Computed values

C segregated at the Σ5 (310)[001] symmetric tilt grain boundary in fcc Cu, X_Cu substitutional at the GB, distance to GB plane 1.1 Å, one X atom per 0.81 nm²; r²SCAN (remark: this method missed its lab check); solute segregation energy, referenced to an interstitial site in bulk Cu (negative values favour segregation): -0.08 eV
beta-Ga₂O₃, defect pair of a substitutional Mg impurity at the Ga site and H at an interstitial site, charge 0, on the Ga site with 6 O at 1.94 to 2.07 Å, atom: O with 1 H at 0.98 Å, 2 Ga at 1.91 to 2.09 Å and 1 Mg at 2.19 Å, 1.0 Å from the defect; HSE06 ΔSCF on r2SCAN geometries (remark: such values missed their lab check); O 1s core-level shift relative to the same site in the perfect crystal: 2.06 eV; O 1s BE shift referenced to the mean over O sites in the pristine host: 1.83 eV
amorphous In2O3, In atom (bonded to 6 O; 3.92 Å from the defect) at an O vacancy holding one H (charge +1; as H on metal; the missing O was bonded to 4 In; nearest metals In at 1.9 Å, In at 2.2 Å, In at 2.3 Å, In at 2.5 Å and In at 3.7 Å); r²SCAN (remark: such values missed their lab check, which had only other elements; a learned potential made the glass); quadrupole coupling constant C_Q of ¹¹⁵In: -136 MHz; EFG asymmetry parameter η: 0.53
amorphous multicomponent oxide with In, Ga and Zn cations in a mole ratio of 1:2:1, In atom (neighbours O at 2.16, 2.16, 2.16, 2.18, 2.25 and 2.38 Å; nearest metal Zn at 3.08 Å; 6.13 Å from the defect) at an O vacancy (charge +1; the missing O was bonded to 1 In, 1 Ga and 1 Zn; nearest metals Ga at 1.9 Å, Zn at 2.0 Å, In at 2.6 Å, In at 3.1 Å and Ga at 3.4 Å); HSE06 on r2SCAN geometries (remark: a learned potential made the glass; this form is never the stable one in HSE06); local s spin magnetization inside the PAW sphere: 0.002 electrons; p spin population ρp inside the atom's PAW sphere: 0.002 electrons; on-site d spin population (PAW sphere): 0.001 electrons
reaction Ru(EtCp)2(g) + 1/2 Si2H6(g) → RuSi(s) + 2 cyclo[C(CHCH3)CHCHCHCH](g) + 5/2 H2(g); RPBE//rev-vdW-DF2 (remark: this method missed its lab check, putting depositions too far uphill); electronic energy change of the reaction, ΔE: 0.80 eV; Gibbs free energy change at 200 °C for gaseous reactants and products each at 1 bar: -1.64 eV; Gibbs free energy change at 300 °C for gaseous reactants and products each at 1 bar: -2.07 eV; Gibbs free energy change at 400 °C for gaseous reactants and products each at 1 bar: -2.50 eV
gas-phase dissociative ionization e⁻ + InMe3(OH2) → InMe3 + H2O⁺ + 2 e⁻; PBE0-D3(BJ)//ωB97X-D3(BJ) (remark: not checked against measurements); thermochemical threshold at 0 K: 12.76 eV
underdense amorphous InGaZnO₄ of density 5.24 g/cm³, Ga atom (bonded to 4 O and 1 H; to 4 O without the defect; 1.85 Å from the defect) at an O vacancy holding two H (charge +2; as one H on metal and a hydroxyl; the missing O was bonded to 2 Ga and 1 Zn; nearest metals Ga at 1.9 Å, Ga at 1.9 Å, Zn at 2.6 Å, In at 3.6 Å and Ga at 3.8 Å); LAK on r2SCAN geometries (remark: such values missed their lab check; a learned potential made the glass); ⁷¹Ga quadrupolar coupling constant C_Q: 26.6 MHz
hydroxylated cubic bixbyite Y₂O₃(111) at a bridging OH coverage of 3.1 per nm², band of the bend of OH bonded to three Y (the higher in wavenumber of 2 such; 6 modes per cell), cell covering 1.9 square nanometres; r2SCAN+rVV10 (remark: such values missed their lab check in r2SCAN+rVV10); intensity-weighted ⟨ν̃_harm⟩: 567 cm^-1; harmonic vibrational frequency upon H-to-D isotopic substitution: 422 cm^-1
polar orthorhombic (Pca21) ZrO2 with uncompensated vacancies on 3.12% of the O sites, (001) film at -2% biaxial strain, Zr32O62 cell, single domain, axis 1 the long one and 3 along the polarization as counted from fluorite; r2SCAN+rVV10 (remark: not checked against measurements); piezoelectric coefficient e33: -1.44 C/m2; piezoelectric coefficient e31: -0.88 C/m2; piezoelectric coefficient e32: -1.94 C/m2; piezoelectric coefficient e15: -0.07 C/m2; piezoelectric coefficient e24: 0.84 C/m2
a free-standing (111) film of 5 cation layers cut from polar orthorhombic (Pca21) HfO2, polar axis c, with 1 H2O taken up on each face and 1 × (H⁺ taken off on the positive face and H⁺ added on the negative face) per 45 Å² cell; r2SCAN+rVV10 (remark: not checked against measurements; sensitive to the arrangement of H; the k-mesh can miss a band edge); surface ionization energy at the positive end of the polarization: 6.52 eV; E_vac − E_VBM at the negative polar surface: 5.88 eV; electron affinity χ of the positively poled surface: 2.08 eV; electron affinity E_vac − EC on the side with negative bound polarization charge: 1.44 eV; calculated electronic band gap (counting any surface states): 4.44 eV
bare CoSi2(111), ending in a Si-Co-Si trilayer, surface Si atom (bonded to 3 Co and 3 Si, and to F of the adsorbate; 0.1 Å below the adsorbate-free surface's top heavy atom) beside reacted CF3 (split into CF2 (on Co and Si) and F (on Si)), coverage 0.91 per nm²; PBEsol ΔSCF on r2SCAN+rVV10 geometries (remark: its lab check passed, but had no case like this; other products may be lower); Si 2p3/2 XPS peak position on a Fermi-referenced binding-energy scale calibrated with one measured line: 99.89 eV; XPS chemical shift of Si 2p3/2 from the substrate component: 0.31 eV
N₂* on TiSi₂(131) (C54 phase, Si/Ti termination, cell with a < b < c); r2SCAN+rVV10//rev-vdW-DF2 (remark: the same calculation in rev-vdW-DF2 missed its lab check on binding energies); harmonic ΔG_ads at 200 °C, 10 Pa: 0.39 eV; harmonic ΔG_ads at 300 °C, 10 Pa: 0.63 eV; harmonic ΔG_ads at 400 °C, 10 Pa: 0.87 eV
gas-phase reaction Ru(EtCp)(dmpd) → Ru(EtCp) + dmpd, dmpd: 2,4-dimethylpentadienyl; PBE0-D3(BJ) (remark: not checked against measurements); bond dissociation enthalpy at 298 K: 499.1 kJ/mol; ΔS of reaction at T = 298 K and p = 1 bar: 234 J/(mol K)
Ga-Zn-O in the amorphous phase (Ga:Zn at. ratio 5:1), O atom (bonded to 3 Ga; 3.14 Å from the defect) at an O vacancy holding one H (charge -1; as H on metal; the missing O was bonded to 2 Ga and 1 Zn; nearest metals Ga at 1.2 Å, Ga at 1.8 Å, Zn at 2.5 Å, Ga at 3.3 Å and Ga at 3.3 Å); LAK on r2SCAN geometries (remark: such values missed their lab check; a learned potential made the glass; metals trap two of the electrons, and in HSE06 such forms are almost never as stable as charge +1); NQCC C_Q for ¹⁷O: 6.36 MHz
*MoO₂(HBr)(NH) → *MoO₂(NH) + *HBr on β-Mo₂N(001) (Mo/N-terminated); harmonic transition-state theory on r2SCAN+rVV10//rev-vdW-DF2 (remark: the same calculation in rev-vdW-DF2 missed its lab check on barriers; only an estimate, as no saddle converged); log10 k_fwd (s⁻¹) at 200 °C: 6.9; log10 k_fwd (s⁻¹) at 300 °C: 8.0; log10 k_fwd (s⁻¹) at 400 °C: 8.8; base-10 logarithm of the per-site reverse rate constant in s⁻¹ at 300 °C and unit coverages: 6.5
gaseous SnH2Ph, name: dihydrido(phenyl)tin; binary-encounter-Bethe (BEB) theory on Hartree-Fock orbitals with an ωB97M-V threshold (remark: not checked against measurements); total EI cross section (50 eV): 16.6 Å²; total EI cross section (70 eV): 17.2 Å²; total EI cross section (100 eV): 16.4 Å²; total EI cross section (200 eV): 12.6 Å²; total EI cross section (500 eV): 7.26 Å²; total EI cross section (1000 eV): 4.36 Å²
non-crystalline Si₃N₄ with 4.3 surface NH₂ and 4.3 surface NH per square nanometer, reaction N-H* + HfCl4 → N-HfCl3* + HCl at a full inhibitor layer of 1,2,4-triazole (bound by triazole + NH2* → C2H2N3* + NH3; 3.4 per nm²), less one molecule per cell,, cell footprint 1.16 nm²; rev-vdW-DF2//r2SCAN+rVV10 (remark: not checked against measurements; an unconfirmed saddle; its edge-sharing tetrahedra may be unusually reactive; one patch of a glass that a learned potential made; the slab has a lower form); ETS relative to the separated reactants: 0.51 eV; activation barrier relative to the adsorbed state: 2.31 eV; inhibitor-induced shift in transition-state energy (inhibited minus uninhibited surface, each at its best site): 1.58 eV
amorphous multicomponent oxide with In, Ga and Zn cations in a mole ratio of 1:3:2, O atom (bonded to 1 In and 2 Ga; 3.18 Å from the defect) at an O vacancy (charge +2; the missing O was bonded to 3 Ga; nearest metals Ga at 1.9 Å, Ga at 1.9 Å, Ga at 2.4 Å, Zn at 2.7 Å and Zn at 3.1 Å); LAK on r2SCAN geometries (remark: such values missed their lab check; a learned potential made the glass); NQCC C_Q for ¹⁷O: 5.42 MHz
polar orthorhombic HfO₂ with Ce substituting for 9.38% of the cations, fully relaxed, single Hf₂₉Ce₃O₆₄ SQS; HSE06 on r2SCAN+rVV10 geometries (remark: not checked against measurements); calculated electronic band gap (counting any defect levels): 3.96 eV
aqueous SiF₃-OSi(OH)₃ + OH⁻ reaction (Si–O cleavage, SiO₂ cluster model), 3 extra explicit H2O, [etchant] = 1 M, associative pathway; ωB97M-V/SMD//B3LYP-D4 (remark: this method missed its lab check); ΔEel(separated reactants → reactant complex): -105.2 kJ/mol; electronic energy change from the separated reactants to the first intermediate (adduct): -177.6 kJ/mol; electronic energy of TS2 (Si–O bond formation) relative to separated reactants: -142.5 kJ/mol; electronic energy of the second intermediate (adduct) relative to the isolated reactants: -154.8 kJ/mol; electronic energy of the third transition state relative to the separated reactants (Si-O breaks and 3 H transfers): -107.0 kJ/mol; ΔE_elec of the product complex vs. separated reactants: -168.3 kJ/mol
isolated slab with 8 metal-atom layers built from bulk non-polar Pbcn ZrO₂ in the (011) orientation, 2 adsorbed H₂O per face per 38 Å² surface unit cell, indices based on a 5.0 × 5.6 × 5.2 Å unit cell; r2SCAN+rVV10 (remark: not checked against measurements); bulk energy of the parent phase with respect to monoclinic P21/c bulk: 142.5 meV per cation
elementary step *Al(CH₃CH(CH₂)CH₃)(Me-amd) → *Al(CH₃CH(CH₂)CH₃) + *Me-amd on the Al/Rh termination of RhAl(110), Me-amd: N,N'-dimethylacetamidinate; harmonic transition-state theory on RPBE//rev-vdW-DF2 (remark: DFT didn't follow the whole path); log10 k_fwd (s⁻¹) at 200 °C: 6.9; log10 k_fwd (s⁻¹) at 300 °C: 7.9; log10 k_fwd (s⁻¹) at 400 °C: 8.6; base-10 logarithm of the per-site reverse rate constant in s⁻¹ at 300 °C and unit coverages: 8.2
amorphous In-Ga oxide (In:Ga = 1:1), O atom (bonded to 1 In and 2 Ga; 2.70 Å from the defect) at interstitial H (charge -1; as H on metal; nearest metals Ga at 1.8 Å, In at 2.0 Å, In at 2.7 Å, In at 3.1 Å and In at 3.4 Å); r²SCAN (remark: not checked against measurements; a learned potential made the glass; usually not the lowest form at this charge; includes a lasting rearrangement of the glass; without the cell's charged background, about 0.2 eV higher per unit of positive charge; with the core hole its sign may differ); initial-state ΔBE(O 1s) vs. the O mean in the defect-free film: 0.10 eV; O 1s binding energy shift without final-state effects, relative to the same atom in the absence of the defect: -0.06 eV
gas-phase reaction ZrCp2(OEt)2 → ZrCp2(OEt) + OEt; a collision-limit estimate on CCSD(T)//PBE0-D3(BJ) (remark: not checked against measurements); log10 of the upper limit to the high-pressure-limit rate constant (s⁻¹) at 200 °C: -23.3; log10 of the upper limit to the high-pressure-limit rate constant (s⁻¹) at 300 °C: -15.6; log10 of the upper limit to the high-pressure-limit rate constant (s⁻¹) at 400 °C: -10.1